Computed values

Calculations on CsAgGa2I8 (P-3) with r2SCAN+rVV10 yield a 4p orbital population per Ga atom (occupied states) of 1.8, a 5p orbital population per I atom (occupied states) of 5.3 and a centre of gravity of the occupied I 5p states with respect to the top of the valence band of -1.70 eV.
Calculations on Ca8Cu3In4N5 (Immm) with r2SCAN meta-GGA yield an ε2 at 3 eV excluding the intraband (Drude) term of 13 and an ε2 at 5 eV excluding the intraband (Drude) term of 4.3.
Calculations on Rh2SnTe (P21/c) with r2SCAN meta-GGA yield a rigidity modulus of 50.7 GPa, a Young's modulus of 135 GPa, a Poisson ratio of 0.33, a density of 9.95 g/cc, an incompressibility K of 128 GPa and an AU of 1.1.
With r2SCAN meta-GGA, we obtain for AgAu4In (C2/m) a ⟨q_Bader⟩(Ag) of 0.20 e, a ⟨q_Bader⟩(Au) of -0.27 e and a ⟨q_Bader⟩(In) of 0.89 e.
With r2SCAN+rVV10, we obtain for C14H10O2N2Cl2 (P-1) a me* (15° from [01−1]) of 0.54 m_0, a me* (22° from [011]) of 4.3 m_0 and an electron effective mass m* along a direction tilted 11° from the reciprocal axis a* of 12 m_0.
With r2SCAN+rVV10, we obtain for Cs2CdSnI6 (Fm-3m) a calculated minimum direct band gap with spin-orbit coupling of 1.50 eV.
With r2SCAN+U, we obtain for GeVO4 (Cmmm) a bulk modulus of 262 GPa.
With r2SCAN meta-GGA, we obtain for SrCu2P4 (I4/mmm) a (ρλ)_max (worst transport axis) of 50.6 ×10⁻¹⁶ Ω m².